Simulation summary

Compound & System & Functional & Remark & net Bader charge of the kicked silicon atom prior to recoil [e] & Mean Bader charge ⟨q_Si⟩ of its bonding partners before the recoil [e] \\
\hline
Si(100)-(2×1):Cl surface (one Cl per dimer atom) after substitution of F for Cl at 5.1 sites/nm² & recoil ejection of SiF from the surface, SiF recoiling as a unit along the outward normal, bound to the surface by 3 Si–Si bonds, its Si initially 1.93 Å below the uppermost atom, 1.18 nm² supercell at 0 K & r2SCAN meta-GGA & Bader's method divides the host's own bonds unreliably & 0.82 & 0.31 \\